First-principles data

bare Cu(111), reaction 2 PC6H6O3* → PC6H6O2* + PC6H5O3* + HO* at a full inhibitor layer of phenylphosphonic acid (bound by PhPO3H2 → PC6H6O3* + ½ H2; 4.7 per nm²), 1.48 nm² cell by r2SCAN+rVV10 -> net Bader charge of the reacting Cu atom at the TS 0.12 e, net Bader charge of the reacting P atom at the TS 2.53 e, net Bader charge of the reacting O atom at the TS -1.18 e